## Ba6IrPtAg2 in R3
r2SCAN results
average Ba Bader charge: 1.07 e
average Ir Bader charge: -1.97 e
average Pt Bader charge: -1.71 e
average Ag Bader charge: -1.36 e

## KCmSiS4 in P21, no. 4
r2SCAN+rVV10 results
average K Bader charge: 0.85 e
average QTAIM charge on Cm: 1.89 e
average Si Bader charge: 2.71 e
average S Bader charge: -1.36 e

## NiBr2F8 in P-1, no. 2
r2SCAN+rVV10 results
average Ni Bader charge: 1.48 e
average Br Bader charge: 1.53 e
average F Bader charge: -0.57 e

## Ba8PtIn2 in C2/m
r2SCAN results
average Ba Bader charge: 0.73 e
average Pt Bader charge: -1.86 e
average In Bader charge: -1.99 e

## PtGe13Si17P in P1, no. 1
r2SCAN results
average Pt Bader charge: -1.29 e
average Ge Bader charge: -0.15 e
average Si Bader charge: 0.23 e
average P Bader charge: -0.79 e

## C4H6MnO5 in Pna21
r2SCAN+U+rVV10 results
average Mn Bader charge: 1.60 e
average H Bader charge: 0.25 e
average C Bader charge: 0.84 e
average O Bader charge: -1.30 e

## V4Mo3Pd in P4/mmm, no. 123
r2SCAN results
average V Bader charge: 0.78 e
average Mo Bader charge: -0.59 e
average Pd Bader charge: -1.35 e

## Rb3NbPo4 in I-43m
r2SCAN+rVV10 results
average Rb Bader charge: 0.77 e
average Nb Bader charge: 1.24 e
average Po Bader charge: -0.89 e

## Y3Au4Ge2 in C2/m, no. 12
r2SCAN results
average Y Bader charge: 1.82 e
average Au Bader charge: -1.11 e
average Ge Bader charge: -0.52 e

## NpCl2F5 in P-1, no. 2
r2SCAN+rVV10 results
average Np Bader charge: 3.03 e
average Cl Bader charge: 0.02 e
average F Bader charge: -0.61 e

## Pd12Sn3Bi in P4/mmm, no. 123
r2SCAN results
average Pd Bader charge: -0.27 e
average Sn Bader charge: 0.86 e
average Bi Bader charge: 0.68 e

## Na4LiCe3O8 in R-3m, no. 166
r2SCAN+U results
average Na Bader charge: 0.87 e
average Li Bader charge: 0.92 e
average Ce Bader charge: 2.21 e
average O Bader charge: -1.38 e

## La2CoCuAg in P21/m, no. 11
r2SCAN results
average La Bader charge: 1.20 e
average Co Bader charge: -0.87 e
average Cu Bader charge: -0.63 e
average Ag Bader charge: -0.90 e

## Pd9AuSn2 in P4/mmm
r2SCAN results
average Pd Bader charge: -0.18 e
average Au Bader charge: -0.19 e
average Sn Bader charge: 0.89 e

## Sc2SbO in Pmmn, no. 59
r2SCAN results
average Sc Bader charge: 1.65 e
average Sb Bader charge: -1.81 e
average O Bader charge: -1.50 e

## TaRh2Cu in P4/mmm, no. 123
r2SCAN results
average Ta Bader charge: 1.52 e
average Rh Bader charge: -0.75 e
average Cu Bader charge: -0.03 e

## Na2AgNiO4 in P2/m, no. 10
r2SCAN+U results
average Na Bader charge: 0.87 e
average Ag Bader charge: 1.15 e
average Ni Bader charge: 1.43 e
average O Bader charge: -1.08 e

## Bi3VO7 in P-1, no. 2
r2SCAN results
average Bi Bader charge: 1.98 e
average V Bader charge: 2.24 e
average O Bader charge: -1.17 e

## Ti2V2Ni in I4/mmm, no. 139
r2SCAN results
average Ti Bader charge: 1.01 e
average V Bader charge: -0.28 e
average Ni Bader charge: -1.47 e

## Na2Sr2Tl in I4/mmm, no. 139
r2SCAN results
average Na Bader charge: 0.17 e
average Sr Bader charge: 1.06 e
average Tl Bader charge: -2.46 e

## HoTl3 in Pm-3m, no. 221
r2SCAN results
average Ho Bader charge: 1.48 e
average Tl Bader charge: -0.49 e

## La2Ni4Sb3P in P-4m2, no. 115
r2SCAN results
average La Bader charge: 1.55 e
average Ni Bader charge: -0.31 e
average Sb Bader charge: -0.37 e
average P Bader charge: -0.73 e

## CuInGaO4 in R3m, no. 160
r2SCAN+U results
average Cu Bader charge: 1.22 e
average In Bader charge: 1.97 e
average Ga Bader charge: 1.95 e
average O Bader charge: -1.28 e

## CsLu2CuS4 in Cmcm
r2SCAN results
average Cs Bader charge: 0.78 e
average Lu Bader charge: 2.00 e
average Cu Bader charge: 0.46 e
average S Bader charge: -1.31 e

## CaIrF6 in R-3, no. 148
r2SCAN results
average Ca Bader charge: 1.72 e
average Ir Bader charge: 2.21 e
average F Bader charge: -0.65 e

## SrMg5Zn3 in Cmcm, no. 63
r2SCAN results
average Sr Bader charge: 1.41 e
average Mg Bader charge: 1.30 e
average Zn Bader charge: -2.64 e

## Ta8Nb in I4/mmm, no. 139
r2SCAN results
average Ta Bader charge: -0.02 e
average Nb Bader charge: 0.13 e

## C17H16O2 in P-1, no. 2
r2SCAN+rVV10 results
average C Bader charge: 0.06 e
average H Bader charge: 0.09 e
average O Bader charge: -1.24 e

## TiV2Co9 in P4/mmm, no. 123
r2SCAN results
average Ti Bader charge: 1.40 e
average V Bader charge: 1.08 e
average Co Bader charge: -0.40 e

## Cu2InGaTe4 in I-42m, no. 121
r2SCAN+rVV10 results
average Cu Bader charge: 0.21 e
average In Bader charge: 0.80 e
average Ga Bader charge: 0.68 e
average Te Bader charge: -0.47 e

## Ga2SiSe in I-42d, no. 122
r2SCAN results
average Ga Bader charge: 0.51 e
average Si Bader charge: -0.20 e
average Se Bader charge: -0.82 e

## CsMo4O4(P3O10)(P2O7)2 in P-1
r2SCAN+U results
average Cs Bader charge: 0.94 e
average Mo Bader charge: 2.71 e
average P Bader charge: 3.90 e
average O Bader charge: -1.40 e